Relaxed structures from a DFT study of the reaction Ru(hfac)2(CO)2* → Ru(CF3C(O)CC(CF3)O)(hfac)(CO)2* + H* on Ru(0001) precovered with 5.0 H per nm²

They can include metastable forms and reference structures, such as a clean host or a free molecule. Learned potentials proposed many of the starting structures, and made any amorphous part.

A slab (H8Ru100), relaxed in rev-vdW-DF2 with the first 50 atoms held:
108
Lattice="13.5531 0 0 -6.7765 11.7373 0 0 0 27.5" pbc="T T F"
Ru 0 1.565 6
Ru 2.711 1.565 6
Ru 5.421 1.565 6
Ru 8.132 1.565 6
Ru 10.842 1.565 6
Ru -1.355 3.912 6
Ru 1.355 3.912 6
Ru 4.066 3.912 6
Ru 6.777 3.912 6
Ru 9.487 3.912 6
Ru -2.711 6.26 6
Ru 0 6.26 6
Ru 2.711 6.26 6
Ru 5.421 6.26 6
Ru 8.132 6.26 6
Ru -4.066 8.607 6
Ru -1.355 8.607 6
Ru 1.355 8.607 6
Ru 4.066 8.607 6
Ru 6.776 8.607 6
Ru -5.421 10.955 6
Ru -2.711 10.955 6
Ru 0 10.955 6
Ru 2.711 10.955 6
Ru 5.421 10.955 6
Ru 1.355 0.782 8.138
Ru 4.066 0.782 8.138
Ru 6.777 0.782 8.138
Ru 9.487 0.782 8.138
Ru 12.198 0.782 8.138
Ru 0 3.13 8.138
Ru 2.711 3.13 8.138
Ru 5.421 3.13 8.138
Ru 8.132 3.13 8.138
Ru 10.843 3.13 8.138
Ru -1.355 5.477 8.138
Ru 1.355 5.477 8.138
Ru 4.066 5.477 8.138
Ru 6.777 5.477 8.138
Ru 9.487 5.477 8.138
Ru -2.711 7.825 8.138
Ru 0 7.825 8.138
Ru 2.711 7.825 8.138
Ru 5.421 7.825 8.138
Ru 8.132 7.825 8.138
Ru -4.066 10.172 8.138
Ru -1.355 10.172 8.138
Ru 1.355 10.172 8.138
Ru 4.066 10.172 8.138
Ru 6.777 10.172 8.138
Ru -0.001 1.566 10.264
Ru 2.714 1.566 10.266
Ru 5.421 1.571 10.255
Ru 8.129 1.566 10.265
Ru 10.842 1.568 10.266
Ru -1.356 3.912 10.273
Ru 1.355 3.913 10.274
Ru 4.065 3.907 10.26
Ru 6.776 3.913 10.27
Ru 9.488 3.914 10.274
Ru -2.709 6.26 10.271
Ru 0 6.26 10.272
Ru 2.713 6.259 10.268
Ru 5.424 6.258 10.266
Ru 8.135 6.263 10.271
Ru -4.065 8.601 10.265
Ru -1.355 8.605 10.273
Ru 1.354 8.605 10.267
Ru 4.066 8.606 10.28
Ru 6.78 8.606 10.266
Ru -5.419 10.953 10.27
Ru -2.711 10.954 10.272
Ru -0.002 10.956 10.263
Ru 2.713 10.954 10.277
Ru 5.422 10.953 10.279
Ru -0.002 3.142 12.335
Ru 8.146 3.148 12.334
Ru 10.843 3.146 12.337
Ru 2.69 3.152 12.332
Ru -1.351 5.475 12.333
Ru 1.345 5.475 12.335
Ru 4.073 5.455 12.344
Ru 6.794 5.468 12.332
Ru 9.489 5.48 12.334
Ru -2.707 7.822 12.334
Ru -0.014 7.817 12.336
Ru 8.145 7.819 12.336
Ru -1.353 10.145 12.334
Ru 1.36 0.795 12.366
Ru 4.069 0.778 12.372
Ru 6.777 0.78 12.366
Ru 9.484 0.817 12.369
Ru 12.196 0.821 12.374
Ru 5.421 3.155 12.356
Ru 2.679 7.802 12.377
Ru 5.455 7.801 12.375
Ru -4.046 10.146 12.351
Ru 6.8 10.145 12.376
Ru 1.323 10.159 12.369
Ru 4.068 10.171 12.405
H 0.02 0.039 13.414
H 2.73 0.013 13.43
H 8.096 0.025 13.433
H 10.842 0.052 13.427
H 5.419 1.586 13.433
H 4.068 6.988 13.414
H 2.667 9.366 13.424
H 5.463 9.359 13.434
